Calculated properties

PET-MAD-S 1.6 (machine-learned potential) run on ZrIrSi (Pnma, no. 62) finished: bulk modulus = 169 GPa
PET-OMat-S+D3(BJ) (machine-learned potential) run on ZrSnTe4 (Cmc21) finished: bulk modulus = 32 GPa
GGA-PBEsol run on Li2GeSe3 (Cm, no. 8) finished: bulk modulus = 23 GPa
MACE-MPA-0 (machine-learned potential) run on Fe9Al2In (P-3m1, no. 164) finished: bulk modulus = 140 GPa
SevenNet-0 (machine-learned potential) run on LaPtSbO6 (P-31m) finished: bulk modulus = 107 GPa
GGA-PBEsol run on Al2SnSe (I-42d) finished: bulk modulus = 51 GPa
PET-OMat-S (machine-learned potential) run on Si3Sb4 (P-43m) finished: bulk modulus = 43 GPa
PET-OMat-S (machine-learned potential) run on Zr2NiGa3 (R-3m, no. 166) finished: bulk modulus = 121 GPa
rVV10 run on Ti4Ta4TeSe3 (I4mm, no. 107), on the lattice of Hf4Ta4TeSe3 (remark: doubtful) finished: bulk modulus = 33 GPa
SG4 run on ScB3N4 (P-43m) finished: bulk modulus = 275 GPa
rev-vdW-DF2 run on WMoS4 (P-6m2, no. 187) finished: bulk modulus = 59 GPa
r²SCAN run on UAsSe (P4/nmm) finished: bulk modulus = 83 GPa; vs experiment: bulk modulus = 99 GPa
PET-OMAD-S (machine-learned potential) run on V4PbSiN2 (P2/m, no. 10) finished: bulk modulus = 168 GPa
r²SCAN run on TaRh3 (P6_3/mmc, no. 194), on the lattice of TaCo3 finished: bulk modulus = 701 GPa
rVV10 run on SnAt2 (R-3m) finished: bulk modulus = 18 GPa
HSE run on LiZrIrSn (F-43m) finished: bulk modulus = 156 GPa
r²SCAN run on CaSnSb2O8 (C2/m, no. 12) finished: bulk modulus = 176 GPa
r²SCAN run on CsNa2Bi (R-3m, no. 166) finished: bulk modulus = 10 GPa
MACE-MPA-0 (machine-learned potential) run on Cd2InSbO6 (R3, no. 146) finished: bulk modulus = 141 GPa
PET-OMat-S (machine-learned potential) run on Sc2InTe (P63/mmc) finished: bulk modulus = 61 GPa
PET-MAD-S 1.6 (machine-learned potential) run on ScAg5 (C2/m, no. 12) finished: bulk modulus = 86 GPa
GGA-PBEsol run on TiMoIr2Co4 (Amm2, no. 38) finished: bulk modulus = 291 GPa
HSE03 run on Mg2RhAl3 (R-3m, no. 166) finished: bulk modulus = 98 GPa
PET-OMAD-S (machine-learned potential) run on Sn7Ge2Si5 (R3m) finished: bulk modulus = 54 GPa